Simulation summary

formula & symmetry & system & method & remark & result \\
\hline
amorphous indium-gallium oxide (1:2 In:Ga) & - & O atom (neighbours Ga at 1.94 Å (which has 5 O), In at 2.20 Å (6 O), In at 2.22 Å (5 O), In at 2.46 Å (5 O); 1.55 Å from the defect) at an O vacancy (charge 0; the missing O was bonded to 2 In and 1 Ga; nearest metals Ga at 1.6 Å, In at 1.7 Å, In at 2.7 Å, In at 2.9 Å and Ga at 3.4 Å), broadening = 1 eV, energy calibrated to expt. ZnO peak & r2SCAN with half a core hole & not checked against measurements; a learned potential made the glass & O K-edge XANES peak height (absolute cross section, peak 1 of 5) 0.64 Mb; O K-edge absorption cross section at the 2nd of 5 peaks 1.01 Mb; O K-edge absorption cross section at the 3rd of 5 peaks 0.67 Mb; O K-edge XAS intensity at the top of peak 4 of 5 (as a cross section) 0.75 Mb; O K-edge XAS intensity at the top of peak 5 of 5 (as a cross section) 0.54 Mb \\
m-hafnium oxide & - & Mo$_{Hf}$, defect charge of +2 & PBEsol (partly with r2SCAN force constants) + T-matrix & not checked against measurements; the defect's scattering is probably a little low; a charged defect's resonance can depend on the cell's size; the host's anharmonic force constants fit less well than usual & ν$_{res}$, lowest resonant scattering frequency of phonons, sharp or broad, from phase shifts 6.2 THz \\
(101)-oriented alpha-cristobalite SiO$_{2}$ with 4.9 Q3 Si-OH surface sites per nm² & - & band of the symmetric C-H stretch of CH3 bonded to Si (3 modes per cell) at the reacting site before the step O-SiMe3* + HfCl4 → O-HfCl3* + SiMe3Cl (earlier: SiMe3(NMe2) binds at O-H and loses NMe2 as HNMe2), lateral cell size 1.6 nm² & PBEsol & not checked against measurements & infrared band strength per cell for out-of-plane polarisation 1.6 km/mol \\
monoclinic ZrO2 & P21/c & vanadium (V, which isn't a vacancy) on Zr's site, net spin 2 μB at charge -1 and 3 μB at charge -2 & HISS & the host also self-traps holes; such values missed their lab check & vertical PL energy, valence band hole captured by the defect at q = -2 3.79 eV; vertical optical ionization energy, hole to the valence band, initial charge state -1 6.12 eV \\
tantalum nitride (TaN) & P-62m & Ir$_{N}$, element-rich limits at μ$_{i}$ = μ$_{i}$(pure element) or where a vacancy formation energy reaches zero, other compounds neglected & PBEsol on r2SCAN geometries & not checked against measurements; may not be converged with the cell's size & solution energy of Ir under Ta-rich conditions, relative to bulk Ir 5.56 eV; solution energy of Ir under N-rich conditions, relative to bulk Ir 8.24 eV \\
Si$_{0.5}$Ge$_{0.5}$(100)(2×1) with two Cl per dimer (one on each atom) & - & etch step H(g) → H (on the site's neighbour Ge), with the surface's Si-Ge parted (the first reaction of H• near the Si-Ge back bond of (*Ge)2SiCl2; once the site has reacted with 1 Cl2), near the site: one Ge that starts bonded to Si at 2.37, Si at 2.39, Si at 2.42 and Ge at 2.47 Å, 1.22 nm² cell & r2SCAN+rVV10 & includes the strain of a crowded layer; one random arrangement of the alloy & change in outward dipole moment per cell from the initial surface to the adsorbed products -0.01 e Å \\
wurtzite Al$_{0.67}$Sc$_{0.33}$N(0001) film sandwiched between Ti-terminated TiN(111) electrodes under short-circuit conditions & - & 8 cation planes thick, ordered alloy with zigzag chains of the rarer cation, rock-salt TiN strained to fit the film, abrupt single-domain model, with W in place of the metal of the electrode's first plane at its top interface, polarized away from the top interface, at the interface that the polarization points toward & r2SCAN+rVV10 & not checked against measurements; the electrode is strained by up to 5.6%; an electrode reconstructed & N$_{contacts}$/A for Sc(film)–Ti(electrode) 25.3 per nm²; shortest contact distance between film Sc and electrode Ti atoms 2.79 Å; average Sc(film)–Ti(electrode) contact distance 3.66 Å; N$_{contacts}$/A for Al(film)–Ti(electrode) 21.7 per nm²; shortest contact distance between film Al and electrode Ti atoms 2.96 Å; average Al(film)–Ti(electrode) contact distance 2.99 Å \\
gaseous V2F10 in the saturated vapor over solid VF5 & - & chain structure, space group Pnma, 8 formula units per primitive cell & PBE0-D4//rev-vdW-DF2 & the same calculation in rev-vdW-DF2 missed its lab check on differences between like compounds; melting and decomposition are ignored & mole fraction at the temperature giving a vapor pressure of 1 Torr 3.4e-08 \\
the aqueous equilibrium [Mn(H2O)6]³⁺ + C3H2O4²⁻ ⇌ [Mn(C3H2O4)(H2O)4]⁺ + 2 H2O & - & ligand, in any protonation state: malonate & PBE0-D3(BJ)/SMD//B3LYP-D4 with 12 explicit outer waters & the same calculation in ωB97M-V/SMD missed its lab check; the method's mean absolute error on like measurements is 3.3 log units; a structure keeps a stray imaginary mode & log stability constant (log₁₀ K) at 25 °C 14.8 \\
V_N–2H complex near the Al$_{2}$SiO$_{5}$/GaN(0001) interface & - & 1.5 Å from the Al$_{2}$SiO$_{5}$/Ga-face GaN(0001) interface (interface 1), on the GaN side & HISS & one site in one model; a metastable level in HSE06; its depth differs with its charge; the same calculation in HSE06 missed its lab check & (+1/0) charge transition level above the VBM of GaN 3.71 eV; (0/-1) charge transition level above the VBM of GaN 3.49 eV \\
BP (F-43m) with Ge replacing 1.56% of the P atoms (6.7×10²⁰ cm⁻³) & - & periodically repeated neutral dopants, lattice constants fixed at the undoped r2SCAN values, no SOC & HSE06 on r2SCAN geometries & this method missed its lab check & optical mass m$_{opt}$ of the pristine host in the rigid-band approximation (RBA) at equivalent hole doping 0.398 m_e; unscreened plasma energy of the undoped host in the rigid-band approximation at the same hole concentration 1.52 eV \\
amorphous gallium-zinc oxide (5:1 Ga:Zn) & - & melt-quench model no. 8, without defects & HSE06 ΔSCF on r2SCAN geometries & such values missed their lab check; a learned potential made the glass & shift of the average ΔBE (O 1s − Ga 2p) from its value in crystalline β-Ga$_{2}$O$_{3}$ -0.07 eV; change in the average core-level separation E$_{b}$(O 1s) − E$_{b}$(Zn 2p) compared with the ZnO crystal 0.00 eV \\
the reaction SiH* → H* + Si* on Ru(0001) precovered with 11.8 F per nm² & - & 1.02 nm² cell & harmonic transition-state theory on rev-vdW-DF2 & this method missed its lab check on clean surfaces' barriers; only an estimate, as no saddle converged & 300 °C reverse rate constant per site at unit coverages, log10(k/s⁻¹) 7.7 \\
β-silicon nitride & P6$_{3}$/m & H$_{i}$–C$_{N}$ pair, N site surrounded by 3 Si atoms averaging 1.73 Å away, m$_{tot}$(q = +2) = 0 μB, m$_{tot}$(q = +1) = 1 μB, q = +1 not in its ground-state configuration & HISS & one charge is never the lowest (negative U); the pair isn't bound at some charges; one vibration describes it poorly; such barriers missed their lab check, and real ones can be far lower & E$_{b}$,n (classical, CC diagram, q = +2 before capture) 2.46 eV; classical barrier to hole trapping by the defect in charge state +1, from configuration-coordinate curves 0.31 eV \\
amorphous indium-gallium oxide (1:1 In:Ga) & - & In atom (neighbours O at 2.10, 2.11, 2.17, 2.18, 2.19 and 2.21 Å; nearest metal Ga at 3.12 Å; 2.53 Å from the defect) at interstitial H (charge +1; as a hydroxyl; nearest metals In at 2.5 Å, Ga at 2.7 Å, In at 2.7 Å, In at 2.8 Å and Ga at 2.9 Å) & LAK ΔSCF on r2SCAN geometries & not checked against measurements; a learned potential made the glass; without the cell's charged background, about 0.2 eV higher per unit of positive charge & ΔBE(In 3d) relative to the In mean in the defect-free film -0.33 eV \\
the gas-phase oxidative addition IrCl3 + SiH2Cl2 → Ir(SiH2Cl)Cl4 & - & - & PW6B95-D3(BJ)//ωB97X-D3(BJ) & the same calculation in ωB97M-V missed its lab check on transition metals' reaction enthalpies; a species has a lower, rearranged form; strong spin-orbit coupling is left out; an atom bridges the metal and another atom in the product & enthalpy of reaction at 298 K -26.6 kJ mol⁻¹ \\